DFT results

rhombohedral MgNi₂SbO₆ [R3]; r2SCAN+rVV10 (remark: the crystal is unstable); energy released on reaction with solid magnesium: 5.74 eV per Mg atom
trigonal scandium tungsten oxide (Sc₂WO₆) [P321]; DFT (r2SCAN); magnetic moment: 0.00 Bohr magnetons per atom
Mo (100)/MoSe₂ monolayer contact; r2SCAN+rVV10 (remark: the sheet didn't stay whole); work of adhesion W_adh for rigid separation: 2.24 J/m2; interface distance d: 2.25 Å; contact work function: 3.92 eV; VL shift on addition of the two-dimensional layer: 0.603 eV
monolayer PtSe2 on IrO2(110); r2SCAN+rVV10 with HSE06 band edges (remark: this method failed a lab check: a barrier's change between two contacts, against spectra); n-SBH: 0.846 eV; p-SBH: 0.896 eV
hexagonal CdSe (112̄0)/RbLuO₂ (101̄4); r2SCAN+rVV10; work of separation: 0.573 J/m2; closest atomic contact across the interface: 2.20 Å; interfacial dipole shift: 1.77 eV
B₆O (101̄1)/Si₃Ge (210) [diamond structure (310)]; r2SCAN+rVV10; work of separation: 3.40 J/m2; closest atomic contact across the interface: 1.83 Å; interfacial dipole shift: 0.438 eV
Os(0001) on LaAlO3(11−20) (rhombohedral perovskite structure); r2SCAN+rVV10; interface spacing: 1.99 Å
In (001)/WS₂ monolayer contact; r2SCAN+rVV10 with HSE06 band edges (remark: this method failed a lab check: a barrier's change between two contacts, against spectra); n-SBH: 0.492 eV; p-SBH: 1.57 eV
P4/mmm MnPt(101) on Cmc21 Zn2PN3(100); r2SCAN+rVV10; closest atomic contact across the interface: 2.07 Å; interfacial dipole shift: 0.936 eV
In (001)/HoHg (100); r2SCAN+rVV10; work of separation: 2.34 J/m2; closest atomic contact across the interface: 3.12 Å; work function of In minus that of HoHg: 0.601 eV
monolayer ZrSe2 on Zn(10-10); r2SCAN+rVV10; VL shift on addition of the two-dimensional layer: 0.719 eV
MgRh₂O₄ (111)/Al₄C₃ (0001); r2SCAN+rVV10; work of separation: 2.29 J/m2; closest atomic contact across the interface: 1.87 Å; interfacial dipole shift: -1.29 eV
zinc-blende InAs; r2SCAN+rVV10; magnetic moment: 0.00 Bohr magnetons per atom
TaB₂ (101̄1) contact on GaP (110); r2SCAN+rVV10 with HSE06 band edges (remark: this method failed a lab check: a barrier's change between two metals on one substrate); n-SBH: 1.01 eV; p-SBH: 1.21 eV
Fm-3m Cu(111) on Fm-3m K2O(111); r2SCAN+rVV10 (remark: this method failed a lab check: work of separation); work of separation: 0.549 J/m2
KCuO₂ (110) covered by SiC (111)B (F4̄3m); r2SCAN+rVV10 with HSE06 band edges; band offset VBM(SiC) − VBM(KCuO₂): 1.44 eV; band offset CBM(SiC) − CBM(KCuO₂): 0.724 eV
GaSb/Al₀.₂₅Ga₀.₇₅As₀.₁₂₅Sb₀.₈₇₅ heterojunction, strained to GaSb (001); HSE06 + spin-orbit coupling; band offset CBM(Al₀.₂₅Ga₀.₇₅As₀.₁₂₅Sb₀.₈₇₅) − CBM(GaSb): 0.0699 eV; band offset VBM(GaSb) − VBM(Al₀.₂₅Ga₀.₇₅As₀.₁₂₅Sb₀.₈₇₅): 0.137 eV; calculated band gap of GaSb: 0.589 eV; calculated band gap of Al₀.₂₅Ga₀.₇₅As₀.₁₂₅Sb₀.₈₇₅: 0.796 eV
ZrTe₃ (101̄) contact on CaF₂ (110); r2SCAN+rVV10 with HSE06 band edges (remark: this method failed a lab check: a barrier's change between two metals on one substrate); n-SBH: 4.97 eV; p-SBH: 4.52 eV
2D heterostructure PtS₂/WTe₂; r2SCAN+rVV10; Eb: 16.3 meV Å⁻²; interlayer separation: 3.60 Å; dipole-induced potential step at the interface: 0.209 eV
P63/mmc BN(0001) on Fm-3m MgS(100); r2SCAN+rVV10; work of separation: 0.324 J/m2; closest atomic contact across the interface: 3.47 Å; interfacial dipole shift: -0.238 eV
hexagonal titanium aluminum germanide (Ti₆AlGe) [P6̄m2]; DFT (r2SCAN); bulk elastic modulus: 128 GPa
ZnO/Mg0.375Cd0.25Zn0.375O on ZnO(10−10); HSE06 + spin-orbit coupling (remark: this method failed a lab check: barrier for holes); band offset VBM(ZnO) − VBM(Mg₀.₃₇₅Cd₀.₂₅Zn₀.₃₇₅O): 0.357 eV
F-43m GaAs(110) on Pnma SrZrO3(001); r2SCAN+rVV10 with HSE06 band edges; band offset VBM(GaAs) − VBM(SrZrO₃): 3.69 eV; band offset CBM(GaAs) − CBM(SrZrO₃): -0.311 eV
I41/a CaMoO4(112) on P63mc MgTe(10-10); r2SCAN+rVV10 with HSE06 band edges; band offset VBM(CaMoO₄) − VBM(MgTe): -3.25 eV; band offset CBM(CaMoO₄) − CBM(MgTe): -1.54 eV